According to r2SCAN+rVV10//rev-vdW-DF2, atomic F adsorbed on Al/Rh-terminated RhAl(110) precovered with 7.9 C per nm² (1.01 nm² cell) (remark: the same calculation in rev-vdW-DF2 missed its lab check on clean surfaces; the surface itself rearranges; the layer rearranges into a higher form than its reference, and a lower one may exist; an adsorbed state may be short-lived; the layer has a lower arrangement that the search missed; may include a further rebuilding of the surface; the layer is metastable) has an E_ads (negative if bound) of -5.92 eV and a ΔE_ads relative to the clean surface (positive = weaker adsorption) of -1.37 eV.
According to LDA on r2SCAN+rVV10 geometries, an unsupported 6-cation-layer (100) slab cleaved from ferroelectric o-ZrO2 (Pca21) (polar axis c, 1×2 cell, bare, doped with 1 Sn for Zr per 51 Å² cell, dopants in the outermost cation layer) (remark: the same calculation in r2SCAN+rVV10 missed its lab check; the doped film is only metastable; the doped film is only metastable with the dopants in the middle) has a segregation energy from the film's middle (negative if favorable) of -0.368 eV per Sn.
According to HSE06 ΔSCF on r2SCAN geometries, the nearest metal to an H on metal at interstitial H (charge -1) in amorphous ternary oxide containing gallium and zinc in a mole ratio of 2 to 1 (remark: not checked against measurements; a learned potential made the glass; some sites include a lasting rearrangement of the glass; most sites probably have a lower form) has a Ga 2p XPS BE shift variability between sites where the probed atom is Ga (1 SD, n = 24) of 0.36 eV and a Zn 2p XPS BE shift variability between sites where the probed atom is Zn (1 SD, n = 8) of 0.39 eV.
At the r2SCAN on HSE06 geometries level, a complex of Cd substituting for Ga and In substituting for Ga in GaN (charge +1, spin 1, about C1 symmetry, nucleus: In with 4 N at 2.10 to 2.12 Å, part of the defect, 5.15 Å from the atom with the most spin) (remark: the isotropic part lacks core polarization) shows a ¹¹⁵In isotropic hyperfine constant of -69.9 MHz and an axial component of the ¹¹⁵In hyperfine tensor, (A∥ − a_iso)/2 of 1.87 MHz.
According to HSE06-D3(BJ)//r2SCAN+rVV10, the etch step H2O2(g) → H2O (near the surface, with no covalent bond to it) + O (on the site's neighbour Si and a further Si), with the surface's Si-Si parted (the first reaction of H2O2 near the C-Si back bond of (*Si)2(*SiH)CH; C in place of the reacting Si atom) on (100) silicon with a 2×1 dimer reconstruction and every dimer atom singly H-terminated (1.18 nm² cell) (remark: its k-points omit Γ, so the gap may be too wide) has a computed band gap of the thin slab before the reaction step, including surface states of 2.08 eV, a pre-reaction highest occupied energy level of the slab with respect to vacuum of -5.43 eV, an E_LUMO (slab, before reaction, vs. vacuum) of -3.35 eV, a computed thin-slab bandgap (transition state, surface states included) of 1.82 eV and a computed post-reaction thin-slab bandgap (products adsorbed, surface states included) of 2.22 eV.
According to DFT (r2SCAN), an O atom (bonded to 3 Ga; 3.58 Å from the defect) at interstitial H (charge -1; as H on metal; nearest metals Ga at 1.6 Å, Ga at 2.0 Å, Ga at 3.1 Å, Ga at 3.6 Å and Ga at 3.6 Å) in amorphous-phase Ga2O3 (remark: not checked against measurements; a learned potential made the glass; usually not the lowest form at this charge; without the cell's charged background, about 0.2 eV higher per unit of positive charge; with the core hole its sign may differ) has an initial-state ΔBE(O 1s) vs. the O mean in the defect-free film of -0.13 eV and an initial-state O 1s core-level binding energy shift relative to the same atom in the defect-free structure of 0.09 eV.
According to ωB97M-V/SMD//B3LYP-D4, the reaction of H3O⁺(aq) with the SiO2 model cluster Si(OSiH3)(OH)2-OH that hydrolyzes the Si–O bond (3 further explicit waters, etchant at 1 mol/L, associative path) (remark: this method missed its lab check; probably too high, as the hydronium must stay beside the bond) has a gas-phase electronic energy term in the Gibbs free energy barrier ΔG‡ at 25 °C of -37.1 kJ mol⁻¹, a solvation part of ΔG_act (continuum model, T = 25 °C) of 41.9 kJ mol⁻¹, a zero-point energy contribution to the Gibbs free energy of activation at 25 °C of 7.9 kJ mol⁻¹, a thermal enthalpy term in the activation free energy at 25 °C of -5.0 kJ mol⁻¹ and a −TΔ‡S (25 °C) of 63.7 kJ mol⁻¹.
According to rev-vdW-DF2, the elementary step cyclo[CH(SiCl3)CHCHCHCH]* → cyclo[CH(SiCl2)CHCHCHCH]* + Cl* on the Si/Ti-terminated Ti5Si3(0001) surface (remark: not checked against measurements; the program warned about an electronic state) has a reaction energy relative to isolated adsorbed species, without coadsorbate interactions of -2.85 eV.
According to RPBE on r2SCAN geometries, Ge in solid solution in tetragonal Nb4N3 (No. 139) (rich limits set by the pure elements or spontaneous vacancies, ignoring other compounds) (remark: not checked against measurements; this route is in doubt) has an equilibrium activation energy for diffusion by the interstitial mechanism, relative to its most stable site (Nb-rich limit) of 4.68 eV and an equilibrium activation energy for diffusion by the interstitial mechanism, relative to its most stable site (N-rich limit) of 6.05 eV.
According to PBEsol ΔSCF on r2SCAN+rVV10 geometries, a C atom (bonded to 3 H and N; one of 8 alike) of intact adsorbed Zr(NMe2)4 on bare C54-phase TiSi2(001) (coverage 0.64 per nm²) (remark: not checked against measurements; the thin slab distorts; the surface is metastable, as it has a lower form; a bond of the surface opens) has a core-level C 1s binding-energy shift (relative to C bonded to 3 H and N in gaseous Zr(NMe2)4, a mean over 8 such atoms, after adding the adsorbate-free surface's work function) of -1.21 eV.
At the r2SCAN with HSE06 band edges level, Si substituting for O in tetragonal HfO2 (in the growth that favours it most, with chemical potentials relative to the elements of 0 eV for Si and -4.77 eV for O) (remark: not checked against measurements) shows a formation energy E_f of the defect with charge +1 for a Fermi level at the top of the valence band of 1.96 eV and a formation energy E_f of the defect with charge 0 for a Fermi level at the top of the valence band of 6.13 eV.
According to rev-vdW-DF2//r2SCAN+rVV10, Pt(MeCp)Me3 adsorbed on bare rutile TiO2(110) (coverage 0.87 per nm², intact) (remark: not checked against measurements; depends on the slab's thickness) has an adsorption energy E_ads (negative = exothermic) of -0.94 eV.
According to hybrid DFT (HSE06), Pd substituting for Ti in tetragonal TiSrO3 (charge -1, spin 1/2, about C1 symmetry, nucleus: O with 1 Ti at 1.89 Å, 1 Pd at 2.00 Å and 4 Sr at 2.63 to 2.89 Å, 2.0 Å from the atom with the most spin) (remark: some of the distortion may be the host's own) has a ¹⁷O hyperfine coupling (Axx + Ayy + Azz)/3 of -16.6 MHz, an anisotropic ¹⁷O hyperfine coupling constant b (A∥ = a + 2b) of -2.71 MHz, a CQ(¹⁷O) of -5.33 MHz, an EFG asymmetry parameter η of 0.04, a N↑ − N↓ in the atom's Voronoi cell of 0.012 electrons and a s-orbital spin population in the atom's PAW sphere of 0.002 electrons.
According to r2SCAN+rVV10, a surface O atom (bonded to H and 2 Zr; 0.1 Å above the adsorbate-free surface's top heavy atom) beside reacted H2Se (split into HSe (on Zr) and H (on O)) on clean monoclinic ZrO2(-111) surface (coverage 0.75 per nm²) (remark: other products may be lower) has a bond distance R(O–H) of 0.96 Å, a minimum O–Zr bond length of 2.17 Å and a max. O-Zr bond distance of 2.21 Å.
According to binary-encounter-Bethe (BEB) theory on G0W0 levels//ωB97X-D3(BJ), gaseous GeCp(OH) (name: (cyclopentadienyl)(hydroxo)germanium) (remark: not checked against measurements) has an electron energy at the ionization cross section maximum of 70 eV.
According to r2SCAN on HSE06 geometries, Al on Ge's site next to Y on Ge's site in alpha-quartz GeO2 (P3121) (charge -1, spin 1/2, about C1 symmetry) has a summed spin population Σρ(Al) of -0.01 electrons, a summed spin population Σρ(Ge) of 0.00 electrons, a summed spin population Σρ(O) of 1.02 electrons and a summed spin population Σρ(Y) of 0.00 electrons.
According to ωB97M-V/SMD//B3LYP-D4, rupture of the Si–N bond of Si(CH2SiH3)(OH)2-NHSiH3 (a molecular model of SiCN) in water on attack by HO2⁻ (whose O–O linkage stays intact) (3 further explicit waters, etchant at 1 mol/L, associative path) (remark: this method missed its lab check; ωB97M-V's Si-N barriers are far below those from measured etch rates) has a Gibbs free energy barrier at 25 °C (largest rise from the reactants or any preceding minimum) of 59.7 kJ mol⁻¹, a log10 of the per-bond transition state theory rate in s⁻¹ at 25 °C in 1 M etchant of 2.3 and an Eyring log(k2/M⁻¹ s⁻¹) per bond at 25 °C and infinite dilution of 3.7.
According to LAK on r2SCAN geometries, a Zn atom (bonded to 4 O at 1.94 to 2.06 Å) in a-In–Ga–Zn–O with cation ratio In:Ga:Zn = 1:2:1 (defect-free, quenched sample 7) (remark: such values missed their lab check; a learned potential made the glass) has an electric quadrupole interaction constant C_Q(⁶⁷Zn) of 17.7 MHz.
At the G0W0@ωB97X-D3(BJ)//ωB97X-D3(BJ) level, gaseous HfCl4(thf) (name: tetrachloro(tetrahydrofuran)hafnium) (remark: not checked against measurements) shows an EB of occupied level 13 (numbered from the HOMO, degenerate levels grouped) of 14.4 eV, an EB of occupied level 14 (numbered from the HOMO, degenerate levels grouped) of 15.4 eV, an EB of occupied level 15 (numbered from the HOMO, degenerate levels grouped) of 16.1 eV, an EB of occupied level 16 (numbered from the HOMO, degenerate levels grouped) of 16.2 eV, an EB of occupied level 17 (numbered from the HOMO, degenerate levels grouped) of 18.3 eV and an EB of occupied level 18 (numbered from the HOMO, degenerate levels grouped) of 20.9 eV.
At the rev-vdW-DF2//r2SCAN+rVV10 level, the reaction I* + H* → HI(g) (recombinative desorption) at two bonded surface atoms (Ge-I and Sn-H) on otherwise H-covered Ge(110) (1.36 nm² cell) (remark: not checked against measurements) shows a net reaction energy to the desorbed, separated products of 1.50 eV, an energy change of reaction up to the adsorbed products of 1.17 eV and a desorption energy of the volatile product of 0.32 eV.
At the DFT (LDA) level, anatase TiO2 with 1 Ga for Ti and 1 Cl for O in 16 formula units (lowest arrangement found, stress-free) (remark: the same calculation in r2SCAN+rVV10 missed its lab check; the rutile cell can't hold a distortion that may lower it; these methods wrongly put other TiO2 phases below rutile) shows an energy relative to rutile of -1.3 meV per formula unit.
According to r2SCAN+rVV10, a single W adatom on one layer of pseudomorphic Ru on Mo(110) (remark: probably depends on the cell's size; the added element's arrangement is assumed) has a ΔE for adatom–surface atom exchange of -0.004 eV.
At the LAK on r2SCAN geometries level, an In atom (bonded to 5 O at 2.03 to 2.28 Å) in amorphous ternary oxide containing indium and gallium in a mole ratio of 2 to 1 (defect-free, quenched sample 4) (remark: such values missed their lab check, which had only other elements; a learned potential made the glass) shows a ¹¹⁵In NMR quadrupolar coupling parameter C_Q of -202 MHz.
At the HSE06+D3(BJ) level, a regular Sn-Al bond with added 2 H near the interface of amorphous Al2O3 on SnO(001) (0.7 Å into the SnO from interface 1) (remark: one site in one model; the passivant doesn't stay bonded at the defect; the defect moves or rebonds away from this site; not checked against measurements) shows an energy released on binding 2 free H atoms, EF = E_VBM of SnO of 5.50 eV, a binding energy of 2 H atoms with respect to free atoms, positive for bound, Fermi level at the middle of the SnO band gap of 5.26 eV and a dissociation energy into 2 free H atoms, Fermi level at the CBM of SnO of 5.01 eV.